crystal, space group, system, method, remark, result
SrCaSn, Pnma, Li on Sr's site, HSE06, -, transition level ε(−1/0) measured from the VBM 0.01 eV; transition level ε(−1/0) measured down from the CBM 0.66 eV
SrCu2O4, "I41/a, No. 88", "(110) slab, top layer half a layer of Cu, then O", r²SCAN, -, surface energy 1.34 J m-2
2H-molybdenum(IV) sulfide, -, N_{S}–Se_{S} complex, HSE06, N_S–Se_S(-1) has its parts in two layers; shallow levels aren't counted, minimum stable charge -1 e
C, Fd-3m, Al on C's site next to N on C's site, HSE06, -, transition level ε(0/+1) measured from the VBM 0.03 eV; transition level ε(0/+1) measured down from the CBM 5.27 eV; transition level ε(−1/0) measured from the VBM 4.70 eV; transition level ε(−1/0) measured down from the CBM 0.61 eV; transition level ε(−2/−1) measured from the VBM 5.16 eV; transition level ε(−2/−1) measured down from the CBM 0.15 eV
Be4Te3Se, "P-4m2, No. 115", "Al_{Be}, site 2g at 0 0.5 0.61", r2SCAN with HSE06 band edges, further charges may be stable, number of unpaired electrons per defect of charge +1 0.00; number of unpaired electrons per defect of charge 0 1
orthorhombic lithium copper vanadate, -, "(001) slab, top layer half a layer of Li, then 2 O, from the bulk band edges", HSE06, -, VBM depth below vacuum 7.79 eV
AgGaSiS4, "I-4, No. 82", N_{S}, HSE06, further charges may be stable, transition level ε(−1/0) measured from the VBM 0.82 eV; transition level ε(−1/0) measured down from the CBM 2.73 eV
Cu2SiTe3, "Cc, No. 9", "(021) slab, top layer Cu, then Te, Cu, Te and Cu, from the bulk band edges", HSE06, -, VBM depth below vacuum 5.32 eV